Simulation summary

According to r2SCAN meta-GGA, an O atom (bonded to 2 In and 1 Ga at 1.93 to 2.14 Å) in amorphous In-Ga mixed oxide with a molar In-to-Ga ratio of 3:1 (quenched sample no. 4, free of defects) (remark: such values missed their lab check; a learned potential made the glass) has a ¹⁷O quadrupolar coupling constant C_Q of 5.80 MHz and a quadrupolar asymmetry parameter ηQ of 0.28. According to PBE0-D3(BJ)/SMD//B3LYP-D4 with no outer waters, the reaction [Au(H2O)4]³⁺ + NO3⁻ ⇌ [Au(NO3)(H2O)3]²⁺ + H2O in aqueous solution (ligand, in any protonation state: nitrate) (remark: the same calculation in ωB97M-V/SMD missed its lab check; the method's mean absolute error on like measurements is 8.8 log units) has a log10 K_assoc at T = 25 °C of 11.4.